a mean-field microkinetic model on rev-vdW-DF2 (worse than guessing on published processes) predicts that thermal ALD of Mo on Mo(110) from Mo(CO)6, then chd (doses: 10 Pa for 2 s then 100 Pa for 10 s, with 5 s purges, chd: 1,3-cyclohexadiene) (remark: this model missed its lab check; the model has no sink for the precursor's carbon, so any that stays limits growth; saturation is unsure, as dense layers rebuild the surface; unlimited, CVD-like growth from an endless supply of gas, with solid C favoured) has a net Mo growth per cycle (400 °C) of 3300 atoms/nm².